HSE06 predicts that cesium beryllium iodide (CsBe2I5) (space group No. 5) has a bulk elastic modulus of 8 GPa.

PET-OMat-S (machine-learned potential) gives Yb2O2S (space group No. 164) (pressure: 3 GPa) a bulk elastic modulus of 138 GPa.